Calculated properties

| compound | symmetry | case | theory | remark | result |
|---|---|---|---|---|---|
| Ge(100)-(2×1), with one H on each dimer atom | - | band of the antisymmetric deformation of CH3 bonded to N (4 modes per cell) at the reacting site after the step Ge-H* + SiMe3(NMe2) → Ge-NMe2* + SiHMe3, 1.3 nm² cell | r²SCAN+rVV10 | the product may have lower forms | intensity-weighted average harmonic wavenumber 1473 cm-1; harmonic freq. (deuterated, H → D) 1061 cm-1 |
| gaseous MoO2I | - | name: iododioxomolybdenum | ωB97M-V//ωB97X-D3(BJ) | not checked against measurements | IE_v 9.36 eV; adiabatic ionization energy 9.12 eV; AEA 2.81 eV |
| vanadium disilicide (VSi2) | P6222 | interstitial chlorine atom | RPBE | not checked against measurements | relative formation energy of Cl (most stable site = 0) under extreme V-rich conditions, at which a native defect forms at no energy cost 4.71 eV; relative formation energy of Cl (most stable site = 0) under extreme Si-rich conditions, at which a native defect forms at no energy cost 4.07 eV; E_f − E_f,min for Cl sites at mid-range chemical potentials 3.90 eV |
| H/Si(100)-(2×1) (two H per dimer, one on each atom) | - | one impact of a neutral 25 eV Ar atom, incident along the normal, on a line that passes 0.35 Å from H 1.4 Å above the top and 0.28 Å from Si at the top, slab at 0 K, depths below the host's highest atom, negative above it | r²SCAN molecular dynamics | one trajectory, not a mean | increase in potential energy at t = 394.8 fs 13.12 eV |
| yttrium and phosphorus co-doped tetragonal-phase HfO2 (P42/nmc), at 9.38% and 9.38% of cation sites, respectively | - | σ = 0, single SQS configuration, Hf26Y3P3O64 | r²SCAN+rVV10 | not checked against measurements; the tetragonal cell is distorted, and is tetragonal only on average | theoretical bandgap energy (counting any defect levels) 4.79 eV |
| amorphous SiO2 with 4.1×10¹⁴ OH/cm² | - | HfI4 adsorbed on a full inhibitor layer of butylphosphonic acid (bound by BuPO3H2 + OH* → PC4H10O3* + H2O; 3.4 per nm²), 1.45 nm² surface unit cell | transition-state theory on HSE06-D3(BJ)//r²SCAN+rVV10 | not checked against measurements; one patch of a glass that a learned potential made; the slab has a lower form; with estimated vibrations | Arrhenius activation energy of molecular desorption at 250 °C 2.02 eV; log10 of the molecular desorption rate constant in s⁻¹ at 150 °C -6.2; log10 of the molecular desorption rate constant in s⁻¹ at 250 °C -1.5; log10 of the molecular desorption rate constant in s⁻¹ at 350 °C 1.6 |
| bare TiN(100) surface | - | reaction [C2H5O]* + HfCl4 → Cl* + [C2H5O]HfCl3 at a full inhibitor layer of ethanol (bound by EtOH → C2H5O* + ½ H2; 6.7 per nm²), 1.78 nm² surface unit cell | r²SCAN+rVV10 | not checked against measurements; from a constrained structure, not a true saddle; the constraint may raise the top | transition-state energy referenced to the reactants at infinite separation 1.19 eV; E_TS − E_IS, with the adsorbed state as initial state (IS) 1.57 eV |
| scandium monosilicide (ScSi) | Cmcm | native silicon interstitial | DFT (r2SCAN) | not checked against measurements | ΔV_m (c axis) 10.1 Å3; ν* (Vineyard), ∥ c 2.4 THz; magnitude of the imaginary frequency at the saddle point along c 1.4 THz |
| a-Si3N4 slab terminated by NH2 (4.3 nm⁻²) and NH (4.3 nm⁻²) | - | MoO2Cl2 adsorbed on a full inhibitor layer of hexafluoroacetylacetone (enol) (bound by Hhfac + NH2* → C5HO2F6* + NH3; 1.7 per nm²), 1.16 nm² surface unit cell | optB88-vdW//r²SCAN+rVV10 | not checked against measurements; one patch of a glass that a learned potential made; the slab has a lower form | molecular E_ads, negative for exothermic adsorption -0.53 eV |
| monoclinic ZrO2 | P21/c | N on O's site, on the 4e site with 3 Zr + 1 O neighbours at a mean 2.21 Å | r²SCAN with HSE06 band edges | an unsure finite-size correction; the carriers may be the host's own; a charge may not be stable; the host's gap may be too narrow; this method missed its lab check | (+5/+4) level relative to the valence band maximum 0.44 eV; (+5/+4) level's depth below the conduction band minimum 4.76 eV |
| reaction Al(C2H5)2(acac)* → Al(C2H5)2* + acac* on Al-terminated θ-CuAl2(001) | - | acac: acetylacetonate | rev-vdW-DF2 | this method missed its lab check; the surface itself rearranges; DFT didn't follow the whole path | forward barrier E_a,fwd, referenced to the adsorbed reactant 1.02 eV; E_TS − E(gas-phase reactant) -1.00 eV |
| the gas-phase reaction V(OEt)4 → VH(OEt)3 + MeCHO | - | - | ωB97M-V//PBE0-D3(BJ) | not checked against measurements | H_TS − H_reactants at 298 K, single step 193.4 kJ/mol; ΔG^‡ for one step at 298 K, 1 bar 196 kJ/mol; ΔG^‡ for one step at 500 K, 1 bar 196 kJ/mol; ΔG^‡ for one step at 700 K, 1 bar 196 kJ/mol |
| clean W(110) vs. a-Si3N4 bearing 4.3 NH2/nm² and 4.3 NH/nm² | - | initial uptake of Mo(CO)6 after the inhibitor (dimethylamino)trimethylsilane (100 Pa; a full layer wherever it stays), gas-phase precursor at a pressure of 10 Pa | transition-state theory on r²SCAN+rVV10 (no better than guessing on published processes) | this method missed its lab check on sticking probabilities; first steps on ideal surfaces, not a film's selectivity; one patch of a glass that a learned potential made; the slab has a lower form; this approach missed its lab check on selectivity; uptake on W(110) is rough | base-10 logarithm of the uptake rate on W(110) relative to Si3N4 at 150 °C 11.6; base-10 logarithm of the uptake rate on W(110) relative to Si3N4 at 250 °C 9.4; base-10 logarithm of the uptake rate on W(110) relative to Si3N4 at 350 °C 7.6 |
| the reaction CH3C(CH2)O* + O* → CH3C(CH)O* + OH* on Mo(110) | - | - | r²SCAN+rVV10//rev-vdW-DF2 | not checked against measurements | ΔE of reaction with adsorbates at infinite separation 0.65 eV |
| clean NiSi(010) slab (Miller indices referred to the Pnma cell with b shortest) | - | C atom (in C4H10Al; bonded to 2 H, C and Al, and to Ni of the surface) of reacted AlEt3 (split into C4H10Al (on Ni) and C2H5 (on Si)), areal coverage of 0.89 per square nanometer | r²SCAN+rVV10 | the thin slab distorts; the surface is metastable, as it has a lower form; other products may be lower | bond distance R(C–H) 1.10 Å; bond distance R(C–C) 1.53 Å; bond distance R(C–Al) 2.13 Å; C–Ni bond length to the surface 2.22 Å; vertical distance above the highest heavy atom of the adsorbate-free surface 2.4 Å |
| Al3Ru2 | I4/mmm | interstitial chlorine atom | RPBE | not checked against measurements | relative formation energy of Cl (most stable site = 0) under extreme Ru-rich conditions, at which a native defect forms at no energy cost 2.77 eV; relative formation energy of Cl (most stable site = 0) under extreme Al-rich conditions, at which a native defect forms at no energy cost 1.90 eV; E_f − E_f,min for Cl sites at mid-range chemical potentials 2.08 eV |